AlB2-type ZrB2 in P6/mmm, uniaxial strain ε = -1.6% along [1-100] by HSE06 -> lowest optical phonon at the zone centre (negative if imaginary) 466.4 cm⁻¹
Pt2SeS in Fmmm, -2.25% uniaxial strain along [100], other dimensions held by GGA-PBEsol -> lowest optical phonon at the zone centre (negative if imaginary) 63.87 cm⁻¹